According to r2SCAN, LaNi2Ge (Cmcm) (-1.6% biaxial strain in the (001) plane) has a largest Ge–ligand distance in the first coordination shell of 2.431 Å and an out-of-plane strain ε⊥ for the (001) orientation of 1.794 %.
At the HSE06 level, CuAgC4N6 (Amm2) shows a theoretical smallest direct gap of 3.628 eV.